DFT results

crystal, space group, system, theory, remark, average electron effective mass [m_e]
YScIn2N4, P4mm, -, DFT (LDA), -, 0.29
AgScSiSe4, #82, -, DFT (PBEsol), -, 0.69
RbKAgRhH6, #156, -, DFT (r2SCAN), -, 0.70
LiLaSn2O6, #146, -, DFT (PBEsol), -, 0.44
NaLi3HfS4, #215, -, DFT (r2SCAN), -, 1.07
Sr3Cu2Mg2P4, #164, -, r2SCAN+SOC, -, 0.63
KLi2P, #160, -, DFT (PBEsol), -, 0.20
SnCO2Cl, #12, -, DFT (LDA), doubtful, 4.27
NaAgPbCdCl6, #146, -, DFT (PBEsol), -, 0.95
Ag2SnGeBr6, #146, -, r2SCAN+SOC, -, 1.02
Mg7Se6Te, R3m, -, DFT (LDA), -, 0.17
K2TlGaSe6, #8, -, hybrid DFT (HSE06), -, 0.33
InGa3S2Se4, #8, -, DFT (PBEsol), -, 0.21
Sc2Te2Se, #9, -, DFT (PBEsol), -, 0.68
NaCu2VSe4, #111, -, mBEEF, doubtful, 3.21
Cs2CaMgAs2, #115, -, DFT (PBEsol), -, 0.19
CaAu2GeS4, #23, -, PBEsol+D3(BJ), -, 0.31
NaCd2GaO4, #121, -, optB86b-vdW, -, 0.20
Y2GaAlN4, #82, keeping the In2GaAlN4 lattice, SCAN, -, 0.76
Cs2SnCl5I, I4mm, -, DFT (PBEsol), -, 0.45
AuAlS2, P2/c, -, DFT (r2SCAN), -, 0.29
Cd5MgSe3Te3, P3m1, -, DFT (r2SCAN), -, 0.11
Ge2S3Se, #8, -, DFT (LDA), -, 0.43
BaCaZnSe3, #63, -, MVS, -, 0.44